Within r2SCAN, ZrTa2CoB6 (space group Amm2, orthorhombic) is found to have a magnetization M of 0.00 μB per atom. Within r2SCAN+rVV10, BaCo2Sb2 (space group I4/mmm, tetragonal) is found to have a magnetization M of 0.41 μB per atom. Within r2SCAN, Y2PtSi3 (space group Fmmm, orthorhombic) is found to have a magnetization M of 0.00 μB per atom. TlZn3PS3 (space group R3m, rhombohedral) was studied in r2SCAN+rVV10, where its magnetization M equals 0.00 μB per atom. Within r2SCAN, MnFeIr4 (space group Pmmm, orthorhombic) is found to have a magnetization M of 0.00 μB per atom. BaGa2Se4 (space group Cccm, orthorhombic) was studied in PBE, where its magnetization M equals 0.00 μB per atom. Within r2SCAN, RbCuO (space group I41/amd) is found to have a magnetization M of 0.00 μB per atom. Within r2SCAN+rVV10, Zr2Cr3Ni (space group Cmcm, orthorhombic) is found to have a magnetization M of 0.38 μB per atom. LiCaNiF6 (space group C2/c) was studied in r2SCAN+U (remark: the magnetic order is undecided), where its magnetization M equals 0.11 μB per atom. Within r2SCAN+U, Cs2KCrCl6 (space group Fm-3m) (remark: the magnetic order is undecided) is found to have a magnetization M of 0.00 μB per atom. Within r2SCAN, LiBiCr2O6 (space group Imm2) is found to have a magnetization M of 0.40 μB per atom. K2RuTaO6 (space group P4/mmm, tetragonal) was studied in r2SCAN, where its magnetization M equals 0.00 μB per atom. WNi2Ir (space group I-4m2, tetragonal) was studied in PBE, where its magnetization M equals 0.00 μB per atom. Within PBE, Ta3WMoC4 (space group R3m, rhombohedral) is found to have a magnetization M of 0.00 μB per atom. Within r2SCAN+rVV10, TmCrTeO6 (space group P-31c) (remark: 4f moments left out) is found to have a magnetization M of 0.00 μB per atom. NaLi2BeAlS4 (space group C2/m) was studied in r2SCANh, where its magnetization M equals 0.00 μB per atom.